DFT results

Task: estimate the r2SCAN+U result for WMn3O6 in R3, no. 146.
Answer: first moment of the normalized manganese partial phonon density of states 188 cm^-1, first moment of the normalized tungsten partial phonon density of states 181 cm^-1 and first moment of the normalized oxygen partial phonon density of states 423 cm^-1

Q: What does r2SCAN+rVV10 give for Ba5OSe4 in I4, no. 79?
A: The first moment of the normalized barium partial phonon density of states is 85 cm^-1, the first moment of the normalized oxygen partial phonon density of states is 191 cm^-1 and the first moment of the normalized selenium partial phonon density of states is 113 cm^-1.

Q: What does r²SCAN give for Li2GeF6 in P42/mnm?
A: The first moment of the normalized lithium partial phonon density of states is 340 cm^-1, the first moment of the normalized germanium partial phonon density of states is 313 cm^-1 and the first moment of the normalized fluorine partial phonon density of states is 338 cm^-1.

Task: estimate the r²SCAN result for RhYSi in Pnma, no. 62.
Answer: first moment of the normalized yttrium partial phonon density of states 149 cm^-1, first moment of the normalized rhodium partial phonon density of states 136 cm^-1 and first moment of the normalized silicon partial phonon density of states 283 cm^-1

Task: estimate the r2SCAN+rVV10 result for TiNF in Pmmn.
Answer: first moment of the normalized titanium partial phonon density of states 276 cm^-1, first moment of the normalized nitrogen partial phonon density of states 557 cm^-1 and first moment of the normalized fluorine partial phonon density of states 292 cm^-1

Q: What does r2SCAN+rVV10 give for CuO2F in C222_1, no. 20?
A: The centroid of the phonon DOS is 380 cm^-1, the Debye temperature from the mean lattice vibrational frequency is 729 K, the largest frequency gap in the phonon band structure is 497 cm^-1, the ZPE is 70.7 meV per atom and the constant-volume specific heat (Cv, 298 K) is 0.657 kJ/(kg K).

Q: What does r2SCAN+U give for Mn6SbO12 in R-3, no. 148?
A: The centroid of the phonon DOS is 360 cm^-1, the Debye temperature from the mean lattice vibrational frequency is 691 K, the largest frequency gap in the phonon band structure is 66 cm^-1, the ZPE is 67.0 meV per atom and the constant-volume specific heat (Cv, 298 K) is 0.564 kJ/(kg K).

Task: estimate the r²SCAN result for PdSe2 in C2/c.
Answer: centroid of the phonon DOS 152 cm^-1, Debye temperature from the mean lattice vibrational frequency 292 K, largest frequency gap in the phonon band structure 0 cm^-1, ZPE 28.4 meV per atom and constant-volume specific heat (Cv, 298 K) 0.269 kJ/(kg K)

Q: What does r2SCAN+rVV10 give for BiBa4AsO in I4mm, no. 107?
A: The first moment of the normalized barium partial phonon density of states is 78 cm^-1, the first moment of the normalized bismuth partial phonon density of states is 62 cm^-1, the first moment of the normalized arsenic partial phonon density of states is 102 cm^-1 and the first moment of the normalized oxygen partial phonon density of states is 281 cm^-1.

Q: What does r²SCAN give for HfSi2O6 in C2/c, no. 15?
A: The first moment of the normalized hafnium partial phonon density of states is 166 cm^-1, the first moment of the normalized silicon partial phonon density of states is 595 cm^-1 and the first moment of the normalized oxygen partial phonon density of states is 521 cm^-1.

Task: estimate the r²SCAN result for GdLa15O24 in C2, no. 5.
Answer: first moment of the normalized lanthanum partial phonon density of states 141 cm^-1, first moment of the normalized gadolinium partial phonon density of states 135 cm^-1 and first moment of the normalized oxygen partial phonon density of states 332 cm^-1

Q: What does r2SCAN+rVV10 give for Ca2As in I4/mmm, no. 139?
A: The first moment of the normalized calcium partial phonon density of states is 158 cm^-1 and the first moment of the normalized arsenic partial phonon density of states is 120 cm^-1.

Task: estimate the r²SCAN result for YSe2O6 in P2_1/c, no. 14.
Answer: first moment of the normalized yttrium partial phonon density of states 171 cm^-1, first moment of the normalized selenium partial phonon density of states 256 cm^-1 and first moment of the normalized oxygen partial phonon density of states 416 cm^-1

Task: estimate the r2SCAN+U result for Mo3Ni2O8 in P6_3mc, no. 186.
Answer: first moment of the normalized nickel partial phonon density of states 215 cm^-1, first moment of the normalized molybdenum partial phonon density of states 282 cm^-1 and first moment of the normalized oxygen partial phonon density of states 485 cm^-1

Q: What does r²SCAN give for γ-potassium carbonate?
A: The first moment of the normalized potassium partial phonon density of states is 132 cm^-1, the first moment of the normalized carbon partial phonon density of states is 990 cm^-1 and the first moment of the normalized oxygen partial phonon density of states is 454 cm^-1.

Q: What does r²SCAN give for AuCs2H5 in I4mm, no. 107?
A: The first moment of the normalized cesium partial phonon density of states is 51 cm^-1, the first moment of the normalized gold partial phonon density of states is 70 cm^-1 and the first moment of the normalized hydrogen partial phonon density of states is 987 cm^-1.

Q: What does r²SCAN give for L21 InAg2Gd?
A: The first moment of the normalized gadolinium partial phonon density of states is 101 cm^-1, the first moment of the normalized silver partial phonon density of states is 83 cm^-1 and the first moment of the normalized indium partial phonon density of states is 97 cm^-1.

Task: estimate the r2SCAN+rVV10 result for SnHgCu2Te2S2 in C2, no. 5.
Answer: centroid of the phonon DOS 144 cm^-1, Debye temperature from the mean lattice vibrational frequency 276 K, largest frequency gap in the phonon band structure 52 cm^-1, ZPE 26.7 meV per atom and constant-volume specific heat (Cv, 298 K) 0.247 kJ/(kg K)

Q: What does r2SCAN+U give for Ca6Ni5O15 in P21?
A: The first moment of the normalized calcium partial phonon density of states is 206 cm^-1, the first moment of the normalized nickel partial phonon density of states is 342 cm^-1 and the first moment of the normalized oxygen partial phonon density of states is 429 cm^-1.

Q: What does r2SCAN+U give for CrAlIn2O6 in R3, no. 146?
A: The first moment of the normalized indium partial phonon density of states is 175 cm^-1, the first moment of the normalized aluminum partial phonon density of states is 394 cm^-1, the first moment of the normalized chromium partial phonon density of states is 321 cm^-1 and the first moment of the normalized oxygen partial phonon density of states is 469 cm^-1.

Task: estimate the r²SCAN result for CuMgAs in P4/nmm, no. 129.
Answer: centroid of the phonon DOS 156 cm^-1, Debye temperature from the mean lattice vibrational frequency 298 K, largest frequency gap in the phonon band structure 12 cm^-1, ZPE 28.9 meV per atom and constant-volume specific heat (Cv, 298 K) 0.436 kJ/(kg K)

Task: estimate the r²SCAN result for Sr3Ga2P4 in C2/c.
Answer: first moment of the normalized strontium partial phonon density of states 109 cm^-1, first moment of the normalized gallium partial phonon density of states 162 cm^-1 and first moment of the normalized phosphorus partial phonon density of states 246 cm^-1

Task: estimate the r2SCAN+rVV10 result for CdTbCsTe3 in Cmcm, no. 63.
Answer: first moment of the normalized cesium partial phonon density of states 53 cm^-1, first moment of the normalized terbium partial phonon density of states 88 cm^-1, first moment of the normalized cadmium partial phonon density of states 100 cm^-1 and first moment of the normalized tellurium partial phonon density of states 97 cm^-1

Task: estimate the r²SCAN result for IrRb2F6 in P-3m1, no. 164.
Answer: first moment of the normalized rubidium partial phonon density of states 80 cm^-1, first moment of the normalized iridium partial phonon density of states 183 cm^-1 and first moment of the normalized fluorine partial phonon density of states 279 cm^-1

Q: What does r2SCAN+U give for orthoferrite SmFeO3 in Pnma?
A: The first moment of the normalized samarium partial phonon density of states is 134 cm^-1, the first moment of the normalized iron partial phonon density of states is 259 cm^-1 and the first moment of the normalized oxygen partial phonon density of states is 408 cm^-1.

Q: What does r²SCAN give for CrSiAsO in Pmc21?
A: The first moment of the normalized chromium partial phonon density of states is 219 cm^-1, the first moment of the normalized silicon partial phonon density of states is 344 cm^-1, the first moment of the normalized arsenic partial phonon density of states is 172 cm^-1 and the first moment of the normalized oxygen partial phonon density of states is 467 cm^-1.

Q: What does r²SCAN give for Ni2SrSi in Pmmn, no. 59?
A: The first moment of the normalized strontium partial phonon density of states is 103 cm^-1, the first moment of the normalized nickel partial phonon density of states is 192 cm^-1 and the first moment of the normalized silicon partial phonon density of states is 294 cm^-1.

Task: estimate the r²SCAN result for Ga4Cr in Im-3m, no. 229.
Answer: centroid of the phonon DOS 188 cm^-1, Debye temperature from the mean lattice vibrational frequency 361 K, largest frequency gap in the phonon band structure 59 cm^-1, ZPE 35.0 meV per atom and constant-volume specific heat (Cv, 298 K) 0.347 kJ/(kg K)

Task: estimate the r2SCAN+rVV10 result for SnGaBa2As in P2_1/m, no. 11.
Answer: first moment of the normalized barium partial phonon density of states 78 cm^-1, first moment of the normalized gallium partial phonon density of states 139 cm^-1, first moment of the normalized tin partial phonon density of states 91 cm^-1 and first moment of the normalized arsenic partial phonon density of states 138 cm^-1

Q: What does r²SCAN give for Bi3O4F in P2/c, no. 13?
A: The first moment of the normalized bismuth partial phonon density of states is 109 cm^-1, the first moment of the normalized oxygen partial phonon density of states is 374 cm^-1 and the first moment of the normalized fluorine partial phonon density of states is 160 cm^-1.

Task: estimate the r²SCAN result for Gd5O4(SeO3)2Br3 in C2/m.
Answer: first moment of the normalized gadolinium partial phonon density of states 131 cm^-1, first moment of the normalized selenium partial phonon density of states 259 cm^-1, first moment of the normalized bromine partial phonon density of states 94 cm^-1 and first moment of the normalized oxygen partial phonon density of states 414 cm^-1

Q: What does r²SCAN give for MnBi4S7 in C2/m, no. 12?
A: The first moment of the normalized bismuth partial phonon density of states is 73 cm^-1, the first moment of the normalized manganese partial phonon density of states is 116 cm^-1 and the first moment of the normalized sulfur partial phonon density of states is 199 cm^-1.